Computed values

Crystal  Space group  Case  Functional  Remark  Result  experiment
Pd$_2$Au  C2/c  -  EAM (force field)  -  energy per atom referenced to the I4/mmm structure -3.00 meV/atom  -
InGa$_2$AlAs$_4$  Pmm2  -  SOGGA  -  calculated minimum direct band gap 0.519 eV  -
L12 Mn$_3$Ge  Pm$\bar{3}$m  +1.2% uniaxial strain along [001]  PBEsol  -  min. optical phonon freq. at Γ (imag. as negative) 183.4 cm-1  -
BaCaS2  R-3m  -  PET-MAD-S 1.6 (machine-learned potential)  -  mean atomic volume 27.9 Å3/atom  -
Sr$_2$AuP  R$\bar{3}$m  -  PET-MAD-S 1.6 (machine-learned potential)  -  ΔE$_f$ -1.02 eV per atom  -
K$_2$ScO$_6$Cl  Fm$\bar{3}$m  -  r²SCAN  -  ΔE$_f$ -1.10 eV per atom  -
stannite-type Cu$_2$HgSnSe$_4$  -  -  r²SCAN  -  cell parameter a 5.864 Å; length of lattice vector c 11.48 Å; ρ 6.411 g/cm³; avg. NN distance r$_{NN}$ 2.473 Å  a = 5.818, c = 11.48 Å (stannite, 300 K), density = 6.514 g/cm³ (tetragonal, calculated from X-ray lattice parameters)
IrNi$_2$GaB  P4/mmm  -  HSE06  -  calculated E$_{gap}$ 0.00 eV  -
HfZrPt2S6Se2  Cm  -  r2SCAN+D3(BJ)  -  highest Gamma-point phonon wavenumber of the calculated cell 336.6 cm-1; enthalpy of mixing ΔH$_{mix}$ from the P3m1 end members ZrPtS$_3$Se and HfPtS$_3$Se 0.167 meV/atom  -
Pd$_4$AuIn  C2/m  at 3 GPa  r²SCAN  without LO-TO splitting  maximum zone-center phonon frequency (no LO-TO splitting) 202 cm-1  -
ScMnFeCo3  R3m  -  PBEsol  -  mean atomic volume 12.5 Å3/atom  -
Ta$_2$Mo  Fmmm  -  PBEsol+DMFT  -  largest paramagnetic-state d-shell local moment at long times 0.072 Bohr magnetons; max. instantaneous d moment 1.736 Bohr magnetons; quasiparticle mass enhancement 1/Z 1.026  -
KInO2  P63/mmc  +1% biaxial strain in the (11-20) plane  PBEsol  -  calculated E$_{gap}$ 2.14 eV  -
Hf3Te  Pm-3n  -  r²SCAN  -  ρ 12.94 g/cm³; avg. NN distance r$_{NN}$ 2.852 Å; cell parameter a 5.541 Å; mean Hf-site bond distance (CN = 14) 3.220 Å  -
In$_2$GaP$_3$  P3m1  -0.75% biaxial strain in the (0001) plane  PBEsol  without LO-TO splitting  maximum zone-center phonon frequency (no LO-TO splitting) 359 cm-1  -
SrCu$_2$O$_2$  I4$_1$/amd  -0.8% uniaxial strain along [110]  PBEsol  -  mean atomic volume 14.2 Å3/atom  -